First-principles data

Task: estimate the PBEsol on HSE06 geometries result for the Ge<sub>Al</sub>-S<sub>N</sub> complex in wurtzite aluminum nitride (charge +1, spin 1/2, about Cs symmetry, nucleus: Al with 4 N at 1.88 to 1.90 Å, 4.92 Å from the atom with the most spin, mean of 2 alike) (remark: this charge is never the stable one; the isotropic part lacks core polarization).
Answer: isotropic component of the aluminum-27 hyperfine interaction 18.7 MHz and ²⁷Al anisotropic hyperfine constant b (A∥ = a + 2b) 0.91 MHz

Task: estimate the hybrid DFT (HSE06) result for the C<sub>Al</sub>-V<sub>Al</sub> complex in corundum (alumina) (charge 0, spin 1, about C1 symmetry, nucleus: Al with 6 O at 1.81 to 2.05 Å, 10.75 Å from the atom with the most spin) (remark: the ground state is unsure; the isotropic part lacks core polarization).
Answer: isotropic component of the aluminum-27 hyperfine interaction -10.7 MHz and ²⁷Al anisotropic hyperfine constant b (A∥ = a + 2b) 0.46 MHz